## Mg3Lu4Al (P4/mmm, tetragonal), under biaxial strain of +1.2% in the (001) plane
PET-OMat-S (machine-learned potential) results
cell volume per atom: 25.0 Å³ per atom